Simulation summary

KCaIrH6 [F-43m]; r²SCAN; average volume per atom 12 Å^3/atom